{"formula": "amorphous SiO2 with 4.1 Si-CH3 per nm²", "case": "etch step (*O)3Si(CH3) + HF(g) + H2O(g) → (*O)2SiF(CH3) + *OH + H2O(g) (HF breaking the Si-O back bond, with H2O as the proton's relay), at the Si that starts bonded to O at 1.62, O at 1.64, O at 1.67 and C at 1.85 Å, whose 1.62 Å bond breaks, 1.45 nm² cell", "xc": "HSE06-D3(BJ)//r2SCAN+rVV10 with a CCSD(T) cluster correction", "remark": "not checked against measurements; one patch of a glass that a learned potential made; one site of one small amorphous model", "coadsorption energy E_coads of both reactant molecules (negative = bound) [eV]": -0.97}
{"formula": "amorphous Al₂O₃ (7.2 OH/nm²)", "case": "etch step *Al + *OH + HCl(g) + H2O(g) → *Al-Cl + H2O(g) + H2O(g) (HCl turning OH into H2O, with H2O as the proton's relay), cell area 1.11 nm²", "xc": "RPBE//r2SCAN+rVV10", "remark": "not checked against measurements; one patch of a glass that a learned potential made; the surface is metastable, as it has a lower form", "coadsorption energy of the two molecules before reaction (negative = bound) [eV]": -0.70}
{"formula": "(0001)-oriented β-Si₃N₄ covered by NH₂ and NH species at respective areal densities of 6.0 and 6.0 per nm²", "case": "etch step (*N)2(*NH)Hf(NH2) + HF(g) + H2O(g) → (*N)2(*NH)HfF + H2O(g) + NH3(g) (HF replacing NH2, with H2O as the proton's relay; Hf in place of the reacting Si atom; the site also has a dative bond to *NH), in-plane cell area of 1.50 nm²", "xc": "RPBE//r2SCAN+rVV10", "remark": "not checked against measurements; a lower adsorbed state, with the proton already passed, may exist", "coadsorption energy E_coads of both reactant molecules (negative = bound) [eV]": -0.73}
{"formula": "Si(111) whose top-layer Si atoms each carry one H", "case": "etch step (*Si)2SiF2 + HF(g) + NH3(g) → (*Si)SiF3 + *SiH + NH3(g) (HF breaking the Si-Si back bond, with NH3 as the proton's relay; once the site has reacted with 1 HF), cell area 1.15 nm²", "xc": "RPBE//r2SCAN+rVV10", "remark": "not checked against measurements", "coadsorption energy of the two molecules before reaction (negative = bound) [eV]": -0.50, "E_rxn, isolated reactants to isolated products [eV]": -0.74, "reaction energy before product desorption, relative to the separated reactants [eV]": -0.53, "ΔE_des of the gaseous product [eV]": -0.21}
{"formula": "Si₀.₅Ge₀.₅(100)-(2×1) with one H per dimer atom", "case": "etch step (*Si)2(*SiH)GeF + HF(g) + H2O(g) → (*Si)(*SiH)GeF2 + *SiH + H2O(g) (HF breaking the Ge-Si back bond, with H2O as the proton's relay), Ge site with initial d(Ge–F) = 1.76 Å and d(Ge–Si) = 2.40, 2.41, 2.45 Å, 1.22 nm² supercell", "xc": "RPBE//r2SCAN+rVV10", "remark": "not checked against measurements; one random arrangement of the alloy", "coadsorption energy of the two molecules before reaction (negative = bound) [eV]": -0.38}
{"formula": "H-terminated Ge(100)-(2×1) (one H per dimer atom)", "case": "etch step (*Ge)2(*GeH)GeH + H2O(g) + H2O(g) → (*Ge)(*GeH)GeH(OH) + *GeH + H2O(g) (H2O breaking the Ge-Ge back bond, with a second H2O as the proton's relay), in-plane cell area of 1.28 nm²", "xc": "HSE06-D3(BJ)//r2SCAN+rVV10", "remark": "not checked against measurements", "coadsorption energy E_coads of both reactant molecules (negative = bound) [eV]": -0.60, "E(separated products) − E(separated reactants) [eV]": 0.84, "energy of the adsorbed products relative to the separated reactants [eV]": 0.46, "desorption energy E_des of the volatile product [eV]": 0.37}